DFT results

DyPtIn (space group P-62m)
functional: DFT-r2SCAN
density: 12.17 g/cm³
energy above competing phases: -69 meV/atom
states at Fermi level: 0.80 per eV per atom

Ge4Se3S (space group Pm)
functional: r2SCAN+D4
density: 4.99 g/cm³
energy above competing phases: 22 meV/atom

Cd2ZnSe3 (space group Pnma)
functional: r2SCAN+rVV10
density: 5.45 g/cm³
energy above competing phases: 35 meV/atom
cohesive energy: 2.80 eV/atom

LuHf2TaC4 (space group R-3m)
functional: DFT-r2SCAN
density: 12.64 g/cm³
energy above competing phases: 54 meV/atom
cohesive energy: 7.80 eV/atom
states at Fermi level: 0.14 per eV per atom

LiMgZnInO4 (space group I-4m2)
functional: DFT-r2SCAN
density: 5.70 g/cm³
energy above competing phases: 44 meV/atom
cohesive energy: 4.39 eV/atom

La2ZnO4 (space group I4/mmm)
functional: DFT-r2SCAN
density: 6.60 g/cm³
energy above competing phases: 68 meV/atom
cohesive energy: 5.98 eV/atom

InGa3O6 (space group Cm)
functional: DFT-r2SCAN
density: 6.10 g/cm³
energy above competing phases: 23 meV/atom
cohesive energy: 4.77 eV/atom

zinc-blende GeSi (space group F-43m)
functional: DFT-r2SCAN
density: 3.92 g/cm³
energy above competing phases: 14 meV/atom
cohesive energy: 4.26 eV/atom

RbNa7(C2O4)4 (space group P1)
functional: r2SCAN+rVV10
density: 2.60 g/cm³
cohesive energy: 5.29 eV/atom

KBaCu4S4 (space group Cmmm)
functional: DFT-r2SCAN
density: 4.89 g/cm³
energy above competing phases: -6 meV/atom
cohesive energy: 3.95 eV/atom
states at Fermi level: 0.52 per eV per atom

La2AlN3 (space group C2/c)
functional: DFT-r2SCAN
density: 6.26 g/cm³
energy above competing phases: -19 meV/atom
cohesive energy: 5.89 eV/atom

YRhIn (space group P-62m)
functional: DFT-r2SCAN
density: 8.02 g/cm³
energy above competing phases: 5 meV/atom
cohesive energy: 4.82 eV/atom
states at Fermi level: 0.60 per eV per atom

CsLaIr4Si4 (space group P4/mmm)
functional: DFT-r2SCAN
density: 9.08 g/cm³
energy above competing phases: 46 meV/atom
cohesive energy: 5.99 eV/atom
states at Fermi level: 0.39 per eV per atom

LiRh6In5 (space group C2/m)
functional: DFT-r2SCAN
density: 10.40 g/cm³
energy above competing phases: -4 meV/atom
cohesive energy: 4.35 eV/atom
states at Fermi level: 0.23 per eV per atom

La4Ru11Rh4GeAs48 (space group R-3)
functional: DFT-r2SCAN
density: 7.56 g/cm³
energy above competing phases: 37 meV/atom
cohesive energy: 4.20 eV/atom
states at Fermi level: 0.06 per eV per atom

Mn13(As6O12)2(OH)14 (space group P-1)
functional: r2SCAN+U+rVV10
density: 3.46 g/cm³
energy above competing phases: 15 meV/atom

MgNb2O6 (space group P3)
functional: DFT-r2SCAN
density: 4.89 g/cm³
energy above competing phases: 52 meV/atom
cohesive energy: 6.45 eV/atom
measured: MgNb2O6 (magnocolumbite, Pbcn): density 4.99 g/cm³

MnFe3Co4 (space group Im-3m)
functional: DFT-r2SCAN
density: 8.27 g/cm³
energy above competing phases: -2 meV/atom
cohesive energy: 4.75 eV/atom
states at Fermi level: 0.17 per eV per atom

Cs3Bi2Ta3O12 (space group R-3m)
functional: r2SCAN+rVV10
density: 6.41 g/cm³
energy above competing phases: 64 meV/atom
cohesive energy: 5.78 eV/atom

Sr16ThHf15O48 (space group P-1)
functional: r2SCAN0
density: 7.70 g/cm³
energy above competing phases: 16 meV/atom

Y2PtSi6 (space group Cmce)
functional: DFT-r2SCAN
density: 5.47 g/cm³
energy above competing phases: 27 meV/atom
cohesive energy: 5.36 eV/atom
states at Fermi level: 0.16 per eV per atom

ScFe (space group Pm-3m)
functional: DFT-r2SCAN
density: 4.92 g/cm³
energy above competing phases: 237 meV/atom
cohesive energy: 4.23 eV/atom
states at Fermi level: 1.45 per eV per atom

Ta36SnSi17C18 (space group P-6m2)
functional: DFT-PBEsol
density: 12.41 g/cm³
energy above competing phases: 71 meV/atom
states at Fermi level: 0.32 per eV per atom

Ca3Cd2O5 (space group C2/m)
functional: r2SCAN+rVV10
density: 5.31 g/cm³
energy above competing phases: -1 meV/atom
cohesive energy: 4.86 eV/atom

Zr6SiBr8Cl4 (space group P-1)
functional: DFT-r2SCAN
density: 4.33 g/cm³
energy above competing phases: 101 meV/atom
cohesive energy: 4.46 eV/atom

CrTa2Re2O15 (space group C2)
functional: r2SCAN+rVV10
density: 6.48 g/cm³
cohesive energy: 6.10 eV/atom

CsSc4S6 (space group P2/m)
functional: DFT-r2SCAN
density: 3.07 g/cm³
energy above competing phases: 25 meV/atom
cohesive energy: 5.26 eV/atom
states at Fermi level: 0.30 per eV per atom

Sr4AcAsSe4 (space group P21/m)
functional: r2SCAN+rVV10
density: 5.18 g/cm³
energy above competing phases: 22 meV/atom
cohesive energy: 4.79 eV/atom

Sb8Te (space group C2/m)
functional: r2SCAN+rVV10
density: 6.50 g/cm³
energy above competing phases: 22 meV/atom
cohesive energy: 2.77 eV/atom
states at Fermi level: 0.09 per eV per atom

TmZrGa4 (space group I-4m2)
functional: DFT-r2SCAN
density: 8.01 g/cm³
energy above competing phases: 93 meV/atom
states at Fermi level: 0.37 per eV per atom

Zr4Al4C7 (space group P-3m1)
functional: DFT-r2SCAN
density: 5.01 g/cm³
energy above competing phases: 34 meV/atom
cohesive energy: 6.67 eV/atom
states at Fermi level: 0.14 per eV per atom

Ba5LaTh25P32 (space group P2/m)
functional: DFT-r2SCAN
density: 7.32 g/cm³